Computed values

PET-OMAD-S (machine-learned potential) predicts that AlGa3SbP3 (R3m, rhombohedral) has a bulk modulus of 70 GPa.
DFT (PBE) gives CuAu-I-type Ga2AsSb a bulk modulus of 51 GPa.
DFT (PBEsol) gives Cr2Tl (I4/mmm, tetragonal) a bulk modulus of 169 GPa.
GFN1-xTB (tight binding) predicts that In4GaYN6 (Cm, monoclinic) has a bulk modulus of 61 GPa.
PET-OMat-S (machine-learned potential) gives Ca4Ga2Mn2O11 (P4/mmm, tetragonal) (remark: not the ground state) a bulk modulus of 136 GPa.
SevenNet-l3i5 (machine-learned potential) gives InScSe3 (R-3c, rhombohedral) a bulk modulus of 46 GPa.
DFT (PBEsol) gives BaTaO3 (Pm-3m, cubic) a bulk modulus of 196 GPa.
PET-OMat-S+D3(BJ) (machine-learned potential) predicts that Sn2PtS5Se (P3m1) has a bulk modulus of 41 GPa.